Relaxed structures from a DFT study of Si at the coincidence interface of Cu(111) with Al-terminated wurtzite AlN(0001)

They can include metastable forms and reference structures, such as a clean host or a free molecule. Learned potentials proposed many of the starting structures, and made any amorphous part.

A slab (Al36Cu91N36Si, net moment 0.1 μB), relaxed in r2SCAN with the first 31 atoms held:
164
Lattice="8.849 2.1896 0 -6.3207 6.5687 0 0 0 35.53" pbc="T T F"
Al -0.415 1.694 14.159
Al 2.531 2.423 14.184
Al 5.483 3.157 14.184
Al -2.521 3.886 14.184
Al 0.422 4.619 14.184
Al 3.371 5.346 14.184
Al -4.636 6.073 14.159
Al -1.685 6.801 14.184
Al 1.267 7.539 14.159
N 2.531 8.751 14.692
N -2.099 2.185 14.769
N 0.847 2.913 14.765
N 3.795 3.642 14.85
N 1.684 5.836 14.769
N 4.637 6.56 14.765
N -3.369 7.286 14.769
N -0.42 8.023 14.765
N -1.261 5.102 14.871
Cu 2.531 8.751 16.649
Cu 6.308 2.038 16.653
Cu -1.423 2.163 16.673
Cu 3.805 2.225 16.668
Cu 1.149 2.268 16.653
Cu -0.071 4.347 16.747
Cu 2.562 4.343 16.668
Cu -2.511 4.448 16.747
Cu 5.018 4.36 16.668
Cu 1.365 6.431 16.673
Cu -1.203 6.511 16.747
Cu 3.928 6.621 16.653
Cu -3.726 6.712 16.673
Si -1.688 6.824 4.658
Al 3.787 3.673 6.526
Al -1.293 5.228 6.506
Al 2.552 8.667 6.508
Al 1.751 5.881 6.611
Al 4.559 6.576 6.609
Al -3.258 7.242 6.552
Al -0.493 7.926 6.552
Al 0.874 2.914 6.933
Al 6.719 4.361 6.935
N -2.539 3.914 7.136
N 0.423 4.647 7.136
N -0.41 1.661 7.163
N 2.571 2.4 7.187
N 5.457 3.115 7.186
N -4.613 6.103 7.231
N 1.236 7.55 7.23
N 3.378 5.327 7.32
N -1.679 6.792 7.453
Al 2.575 2.402 9.138
Al 5.452 3.115 9.137
Al -2.535 3.93 9.122
Al 0.412 4.658 9.122
Al -4.622 6.085 9.14
Al 1.252 7.539 9.14
Al -0.409 1.657 9.168
Al 3.375 5.34 9.194
Al -1.683 6.805 9.257
N 0.855 2.921 9.653
N 6.733 4.376 9.652
N 2.535 8.736 9.746
N 2.938 0.727 9.802
N 5.913 1.464 9.802
N 3.798 3.63 9.764
N -4.205 4.379 9.753
N -1.256 5.077 9.78
N 1.678 5.835 9.753
Al 0.853 2.918 11.64
Al 6.737 4.377 11.639
Al 3.796 3.638 11.669
Al -4.209 4.373 11.671
Al -1.258 5.09 11.678
Al 1.682 5.832 11.67
Al -3.374 7.291 11.693
Al -0.414 8.027 11.693
Al 2.533 8.742 11.664
N -0.42 1.706 12.202
N 2.529 2.433 12.265
N 5.481 3.169 12.264
N -2.524 3.88 12.262
N 0.424 4.608 12.262
N 3.372 5.339 12.256
N -4.633 6.069 12.252
N -1.679 6.796 12.27
N 1.268 7.531 12.252
Cu 5.04 1.444 18.731
Cu -0.02 1.451 18.686
Cu 2.499 1.49 18.714
Cu 3.795 3.642 18.737
Cu 6.307 3.594 18.712
Cu 1.27 3.663 18.731
Cu 2.58 5.84 18.713
Cu 5.077 5.817 18.73
Cu -5.042 5.851 18.686
Cu 1.279 8 18.685
Cu -1.273 3.618 18.765
Cu 0.028 5.832 18.766
Cu -2.54 5.852 18.766
Cu 1.261 0.717 20.782
Cu -2.53 2.894 20.805
Cu 0.006 2.902 20.799
Cu 2.528 2.91 20.802
Cu 5.055 2.904 20.802
Cu 7.587 2.901 20.781
Cu -3.796 5.093 20.799
Cu -1.263 5.095 20.81
Cu 1.277 5.099 20.806
Cu 3.797 5.096 20.802
Cu -2.536 7.293 20.806
Cu 0.001 7.291 20.798
Cu 2.533 7.289 20.781
Cu 2.525 8.741 22.849
Cu -1.266 2.17 22.857
Cu 1.263 2.17 22.858
Cu 3.789 2.173 22.867
Cu 6.318 2.174 22.858
Cu -2.532 4.36 22.863
Cu 0 4.361 22.863
Cu 2.528 4.361 22.867
Cu 5.052 4.36 22.867
Cu -3.798 6.551 22.857
Cu -1.268 6.553 22.863
Cu 1.262 6.553 22.857
Cu 3.787 6.552 22.858
Cu -0.007 1.443 24.921
Cu 2.522 1.443 24.926
Cu 5.051 1.445 24.926
Cu -1.27 3.633 24.924
Cu 1.258 3.632 24.926
Cu 3.786 3.634 24.932
Cu 6.315 3.635 24.926
Cu -5.065 5.824 24.921
Cu -2.536 5.823 24.924
Cu -0.006 5.824 24.924
Cu 2.521 5.824 24.926
Cu 5.049 5.824 24.927
Cu 1.258 8.014 24.921
Cu 1.254 0.708 26.982
Cu -2.538 2.898 26.982
Cu -0.009 2.897 26.982
Cu 2.518 2.897 26.985
Cu 5.048 2.898 26.984
Cu 7.576 2.898 26.982
Cu -3.804 5.088 26.982
Cu -1.274 5.088 26.98
Cu 1.254 5.087 26.982
Cu 3.782 5.088 26.984
Cu -2.538 7.277 26.982
Cu -0.009 7.277 26.981
Cu 2.518 7.277 26.981
Cu -1.273 2.167 29.023
Cu 1.255 2.166 29.025
Cu 3.784 2.167 29.025
Cu 6.313 2.167 29.024
Cu -2.538 4.357 29.023
Cu -0.01 4.356 29.023
Cu 2.518 4.356 29.025
Cu 5.048 4.357 29.025
Cu -3.802 6.546 29.024
Cu -1.273 6.546 29.023
Cu 1.255 6.546 29.023
Cu 3.783 6.546 29.025
Cu 2.519 8.735 29.024
